Computed values

Calculations on rhombohedral Ag2AuF (space group R3m, #160) with r2SCAN meta-GGA yield a shear modulus G of 23 GPa and a tensile modulus of 65 GPa.

Calculations on scheelite-type CaMoO4 (space group I41/a) with r²SCANh yield an electronic contribution to the dielectric constant of 3.61, a min. optical phonon freq. (Γ point) of 115 cm⁻¹ and a highest phonon frequency at Γ with the non-analytical term correction of 935 cm⁻¹.